r2SCAN+U run on monoclinic Cu2MnCl6 (copper manganese chloride) in P2_1/c finished: electron effective mass along b = 1.6 m_e, electron effective mass along a direction 13° from [10−1] = 1.8 m_e, electron effective mass along a direction 25° from [101] = 4.0 m_e
r²SCAN run on rhombohedral Cs6ZnF8 (cesium zinc fluoride) in R-3 finished: effective mass of conduction electrons within the a–b plane = 0.50 m_e, electron m* (∥ c) = 0.54 m_e
r2SCAN+rVV10 run on tetragonal Bi1 N1 Se2 Th1 in P4/nmm finished: effective mass of conduction electrons within the a–b plane = 0.13 m_e, electron m* (∥ c) = 5.4 m_e
r²SCAN run on tetragonal Fr2PbF4 (francium lead fluoride) in I4/mmm finished: effective mass of conduction electrons within the a–b plane = 0.54 m_e, electron m* (∥ c) = 1.7 m_e